compound  space group  system  theory  result  measured
Ag2AsSe3  Imm2  -  r²SCAN+rVV10  volumetric mass density 5.80 g/cm^3; energy relative to the most stable decomposition products 54 meV atom⁻¹; crystal binding energy relative to isolated atoms 2.99 eV per atom; DOS at E_F 0.48 per eV per atom  -
MgNi5As2  P2_1/m  -  r²SCAN  volumetric mass density 7.54 g/cm^3; energy relative to the most stable decomposition products 74 meV atom⁻¹; crystal binding energy relative to isolated atoms 4.06 eV per atom; DOS at E_F 0.54 per eV per atom  -
RaB2O4  Pbcn  -  r²SCAN  volumetric mass density 4.89 g/cm^3; energy relative to the most stable decomposition products 24 meV atom⁻¹; crystal binding energy relative to isolated atoms 6.40 eV per atom  -
HfZr2C3  P-3m1  -  LDA  volumetric mass density 8.92 g/cm^3; energy relative to the most stable decomposition products 1 meV atom⁻¹; DOS at E_F 0.14 per eV per atom  -
Sr2GaSi  Amm2  -  r²SCAN  volumetric mass density 3.85 g/cm^3; energy relative to the most stable decomposition products 3 meV atom⁻¹; crystal binding energy relative to isolated atoms 3.31 eV per atom; DOS at E_F 0.37 per eV per atom  -
perovskite lutetium nickelate  Pnma  -  r²SCAN  volumetric mass density 9.17 g/cm^3; energy relative to the most stable decomposition products -26 meV atom⁻¹; crystal binding energy relative to isolated atoms 6.00 eV per atom  -
ZnGeTeO6  P4_2nm  -  r²SCAN  volumetric mass density 6.41 g/cm^3; energy relative to the most stable decomposition products 10 meV atom⁻¹; crystal binding energy relative to isolated atoms 4.17 eV per atom  -
Na3AuGe4  Pmmn  -  r²SCAN  volumetric mass density 4.79 g/cm^3; energy relative to the most stable decomposition products 17 meV atom⁻¹; crystal binding energy relative to isolated atoms 2.99 eV per atom  -
Pd3PtBi4  Cm  -  r²SCAN  volumetric mass density 13.03 g/cm^3; energy relative to the most stable decomposition products 61 meV atom⁻¹; crystal binding energy relative to isolated atoms 3.62 eV per atom; DOS at E_F 0.42 per eV per atom  -
MgNi2Sn  P6_3/mmc  spin-restricted  r²SCAN  volumetric mass density 7.06 g/cm^3; crystal binding energy relative to isolated atoms 3.74 eV per atom; DOS at E_F 0.58 per eV per atom  -
aluminum tantalate (AlTaO4)  Pbcn  -  r²SCAN  volumetric mass density 7.52 g/cm^3; energy relative to the most stable decomposition products -27 meV atom⁻¹; crystal binding energy relative to isolated atoms 7.03 eV per atom  density 7.47 g/cm³ (alumotantite)
Zr35Ti36MnAl36  R-3m  -  GGA-PBEsol  volumetric mass density 5.09 g/cm^3; energy relative to the most stable decomposition products 48 meV atom⁻¹; DOS at E_F 0.98 per eV per atom  -
LiSn2As3  Cc  -  r²SCAN  volumetric mass density 4.82 g/cm^3; energy relative to the most stable decomposition products -14 meV atom⁻¹; crystal binding energy relative to isolated atoms 3.03 eV per atom  -
ordered CdTe0.75S0.25  Pmm2  -  r²SCAN+rVV10  volumetric mass density 5.62 g/cm^3; energy relative to the most stable decomposition products 21 meV atom⁻¹; crystal binding energy relative to isolated atoms 2.55 eV per atom  -
AgHg2InS4  I-42m  -  r²SCAN  volumetric mass density 6.17 g/cm^3; energy relative to the most stable decomposition products 17 meV atom⁻¹; crystal binding energy relative to isolated atoms 2.64 eV per atom  -
EuY  P-3m1  -  r²SCAN  volumetric mass density 5.43 g/cm^3; energy relative to the most stable decomposition products 18 meV atom⁻¹; crystal binding energy relative to isolated atoms 3.13 eV per atom; DOS at E_F 0.63 per eV per atom  -
WO2Cl2  Pmc21  -  r²SCAN+D4  volumetric mass density 4.01 g/cm^3; energy relative to the most stable decomposition products 14 meV atom⁻¹  WO2Cl2 (orthorhombic): density 4.67 g/cm³ (298 K)
NaCa4Ti4NbSi5O25  P1  -  r²SCAN+U  volumetric mass density 3.59 g/cm^3; energy relative to the most stable decomposition products 1 meV atom⁻¹  -
BaSr3Ag4  Pm  -  r²SCAN  volumetric mass density 5.28 g/cm^3; energy relative to the most stable decomposition products 4 meV atom⁻¹; DOS at E_F 0.56 per eV per atom  -
ScHf2B6  P6/mmm  -  r²SCAN  volumetric mass density 8.69 g/cm^3; energy relative to the most stable decomposition products -10 meV atom⁻¹; crystal binding energy relative to isolated atoms 7.02 eV per atom; DOS at E_F 0.15 per eV per atom  -
zirconium tin carbide MAX phase  -  -  r²SCAN+rVV10  volumetric mass density 7.25 g/cm^3; energy relative to the most stable decomposition products -16 meV atom⁻¹; crystal binding energy relative to isolated atoms 6.70 eV per atom; DOS at E_F 0.39 per eV per atom  density 7.16 g/cm³
RuCuGa2  I4/mmm  -  r²SCAN  volumetric mass density 9.46 g/cm^3; crystal binding energy relative to isolated atoms 4.16 eV per atom; DOS at E_F 0.391 per eV per atom  -
Mg2VO4  I4/mmm  -  r²SCAN+U  volumetric mass density 3.63 g/cm^3; energy relative to the most stable decomposition products 372 meV atom⁻¹  Mg2VO4 (spinel, Fd-3m): density 3.66 g/cm³ (X-ray density)
YFe2GaC  Cmcm  -  GGA-PBEsol  volumetric mass density 6.91 g/cm^3; energy relative to the most stable decomposition products 49 meV atom⁻¹; DOS at E_F 0.55 per eV per atom  -
Pr2Ni3Ge5  Ibam  -  r²SCAN  volumetric mass density 7.89 g/cm^3; energy relative to the most stable decomposition products 12 meV atom⁻¹; DOS at E_F 0.30 per eV per atom  -
VCoSi  Pnma  -  r²SCAN  volumetric mass density 6.41 g/cm^3; energy relative to the most stable decomposition products -31 meV atom⁻¹; crystal binding energy relative to isolated atoms 5.22 eV per atom  -
TbSnO3Cl  C2/m  -  HSE  volumetric mass density 6.11 g/cm^3; energy relative to the most stable decomposition products 29 meV atom⁻¹  -
Sc3PS2  Immm  -  r²SCAN  volumetric mass density 3.52 g/cm^3; energy relative to the most stable decomposition products -5 meV atom⁻¹; crystal binding energy relative to isolated atoms 5.58 eV per atom; DOS at E_F 0.42 per eV per atom  -
BaCoO2  P3_121  -  r²SCAN  volumetric mass density 5.73 g/cm^3; energy relative to the most stable decomposition products 13 meV atom⁻¹; crystal binding energy relative to isolated atoms 5.12 eV per atom  -
Pb31TcSe32  I4/mmm  -  r²SCAN+rVV10  volumetric mass density 8.18 g/cm^3; energy relative to the most stable decomposition products 35 meV atom⁻¹; crystal binding energy relative to isolated atoms 3.59 eV per atom; DOS at E_F 0.00 per eV per atom  -
Ag2HfSe2S  Cmc2_1  -  r²SCAN+rVV10  volumetric mass density 6.55 g/cm^3; energy relative to the most stable decomposition products 168 meV atom⁻¹; crystal binding energy relative to isolated atoms 4.32 eV per atom  -
La16SnSi23O72  Cm  -  r²SCAN  volumetric mass density 4.22 g/cm^3; energy relative to the most stable decomposition products 57 meV atom⁻¹; crystal binding energy relative to isolated atoms 6.68 eV per atom  -